Calculated properties

At the DFT (PBEsol) level, the (11-20) surface of CoPd (space group P-6m2) (9.3 Å film) shows a magnetic moment of 1.11 Bohr magnetons per atom.
According to PBE0@PBE, Pb₆S₃SeTe₂ (space group P2/m) has a theoretical direct gap Eg,dir of 1.161 eV.
According to r2SCAN+SOC, FeB-type TiSi (space group Pnma) (remark: doubtful: the average over energy may be far from the value at the Fermi level itself, and can even change the other way) has a N(E) within ~0.4 eV of EF of 0.379 states/eV per atom.
At the DFT (PBE) level, a free-standing 2D crystal of WS₂ (tungsten disulphide) shows a theoretical largest energy gap near the Fermi level of 1.815 eV and a theoretical highest occupied to lowest unoccupied eigenvalue gap of 1.815 eV.
According to DFT (PBE), the (100) surface plane of Ti₂AlAs (space group Imm2) (3.4 Å film) has a mean nearest-neighbour distance of 2.581 Å, a vertical distance between the film's topmost and bottommost nuclei of 2.091 Å and a smallest interatomic separation of 2.571 Å.
At the DFT-LDA level, a free-standing 2D crystal of TiS₂ (titanium(IV) sulfide) (space group P-3m1) (2 layers) shows an energy of cleavage of 0.41 J/m2.
At the DFT-LDA level, a free-standing 2D crystal of CdCl2-type cobalt dichloride (5 layers) shows a magnetic moment of 1.00 Bohr magnetons per atom.
According to PBE+D3(BJ), I substituting for Se (next to 3 Mo) in MoCrS2Se2 (space group P3m1) (25% I) (remark: doubtful) has a net magnetic moment of the simulation cell (spin only) of 0.174 μB and a largest on-site spin moment of 0.110 μB.